DFT results

Within r2SCAN+rVV10 with independent particles and HSE06's gap, where absorption reaches 1 per μm, Li2HgSiTe4 (space group I-42m) (gap: HSE06, wavelength: 2000, thickness: 500) is found to have a photon energy at which the absorption coefficient reaches 1 μm⁻¹ of 1.71 eV.
alpha-Ta2C (space group P-3m1) was studied in r2SCAN+rVV10, where its magnetization M equals 0.00 μ_B/atom.
ErGa2 (space group P6/mmm) was studied in r2SCAN, Reuss's bound at 300 K, where its r2SCAN-calculated K_Reuss at 300 K equals 78.4 GPa.
Within r2SCAN+rVV10, BaCaMg4Bi4 (space group P2/m) (remark: without LO-TO splitting) is found to have an ω_max(Γ) of 257 1/cm.